* TiPt2Cu (P4/mmm, tetragonal): MACE-MPA-0 (machine-learned potential) formation energy -0.7 eV atom⁻¹
* TiMo3 (Cmmm, orthorhombic): DFT-HSE06 (remark: doubtful: it includes the strain energy of another functional's geometry) formation energy 0.0 eV atom⁻¹
* Y6AsBi3Sb2 (C2): DFT-PBEsol formation energy -1.1 eV atom⁻¹
* CaGa4O7 (C2/c, monoclinic): MACE-MPA-0 (machine-learned potential) formation energy -2.3 eV atom⁻¹
* TaMo2ReSe8 (Pmm2, orthorhombic): DFT-r2SCAN (remark: doubtful: it includes the strain energy of another functional's geometry) formation energy -0.6 eV atom⁻¹
* Ca4Mg4SiGe3 (I4mm, tetragonal): MS0 (remark: doubtful: it includes the strain energy of another functional's geometry) formation energy -0.5 eV atom⁻¹
* orthorhombic WP: DFT-r2SCAN formation energy -0.4 eV atom⁻¹
* Fe8Ir (I4/mmm, tetragonal): N12 (remark: doubtful: it includes the strain energy of another functional's geometry) formation energy 0.0 eV atom⁻¹
* WMoS3Te (Cm), sheet, 1 layer: rev-vdW-DF2 formation energy -0.7 eV atom⁻¹
* CoPS (Pca21, orthorhombic): SevenNet-0 (machine-learned potential) formation energy -0.5 eV atom⁻¹
* SrAuCuGe2 (I-4m2, tetragonal): DFT-HSE06 (remark: doubtful: it includes the strain energy of another functional's geometry) formation energy -0.4 eV atom⁻¹
* TiSiO4 (P21/c): LAK (remark: doubtful: it includes the strain energy of another functional's geometry) formation energy -3.0 eV atom⁻¹